First-principles data

product complex of the gas-phase reaction Al(CH3CH(CH3)O)(CH3)2 + SiH(NH2)3 → AlH(CH3CH(CH3)O)(CH3) + Si(CH3)(NH2)3, singlet; second reactant: a molecular model of a hydride on nitride; surface modeled: silicon nitride | ωB97M-V//ωB97X-D3(BJ) (remark: not checked against measurements) | enthalpy at 298 K relative to the separated reactants -124.4 kJ/mol
an intermediate of the gas-phase ligand exchange TiCl4 + AlH3 → TiHCl3 + AlH2Cl, singlet, with both the old and the new bonds | PW6B95-D3(BJ)//ωB97X-D3(BJ) (remark: not checked against measurements) | enthalpy at 298 K relative to the separated reactants -79.8 kJ/mol
pre-reaction complex for the gas-phase reaction MoO2Br2 + C6H5OH → MoO(OC6H5)(OH)Br2, singlet; second reactant: a molecular model of a phenolic hydroxyl; surface modeled: an oxidised carbon mask, or a resist | PBE0-D3(BJ)//ωB97X-D3(BJ) (remark: not checked against measurements) | enthalpy at 298 K relative to the separated reactants -26.5 kJ/mol
an intermediate of the gas-phase reaction Ru(C2H5)Cp(CO)2 + Si(NH2)4 → Ru(NH2)Cp(CO)2 + Si(NH2)3(CH2CH3), singlet, with both the old and the new bonds, off the path; second reactant: a molecular model of an amino group; surface modeled: silicon nitride | ωB97M-V//ωB97X-D3(BJ) (remark: not checked against measurements) | enthalpy at 298 K relative to the separated reactants 151.9 kJ/mol
product complex of the gas-phase protolysis IrF6 + (CH3)3CNH2 → Ir((CH3)3CNH)F5 + HF, quartet state | ωB97M-V//ωB97X-D3(BJ) (remark: not checked against measurements; strong spin-orbit coupling is left out) | enthalpy at 298 K relative to the separated reactants -164.5 kJ/mol
reactant complex of the gas-phase reaction Al(CH3CH(CH3)O)(CH3)2 + SiF(OH)(OSiH3)2 → Al(OSiF(OSiH3)2)(CH3CH(CH3)O)(CH3) + CH4, singlet; second reactant: a molecular model of a silanol beside a fluoride; surface modeled: silica | r2SCAN-D4//ωB97X-D3(BJ) (remark: not checked against measurements) | enthalpy at 298 K relative to the separated reactants -89.4 kJ/mol
the reactant complex of the gas-phase abstraction GeCl2 + H → GeCl + HCl, doublet | PW6B95-D3(BJ)//ωB97X-D3(BJ) (remark: not checked against measurements) | enthalpy at 298 K relative to the separated reactants -136.0 kJ/mol
prereaction complex for the addition MoO2I2(g) + HCHO(g) → Mo(HCOO)(OH)I2(g), spin multiplicity 1 | ωB97M-V//ωB97X-D3(BJ) (remark: not checked against measurements) | enthalpy at 298 K relative to the separated reactants -30.0 kJ/mol